* FeCo7Rh2 in P-1: r2SCAN meta-GGA average net Bader charge per Fe atom 0.39 e, average net Bader charge per Co atom 0.10 e, average net Bader charge per Rh atom -0.56 e
* orthorhombic Cu2SiO3 in Imm2: r2SCAN meta-GGA average net Bader charge per Cu atom 0.65 e, average net Bader charge per Si atom 3.31 e, average net Bader charge per O atom -1.54 e
* orthorhombic R-12 (CCl2F2) in Fdd2: r²SCAN+rVV10 average net Bader charge per C atom 1.59 e, average net Bader charge per Cl atom -0.13 e, average net Bader charge per F atom -0.66 e
* C7H8BBrO3 in P-1: r²SCAN+rVV10 average net Bader charge per C atom 0.03 e, average net Bader charge per H atom 0.21 e, average net Bader charge per B atom 2.30 e, average net Bader charge per O atom -1.35 e, average net Bader charge per Br atom -0.12 e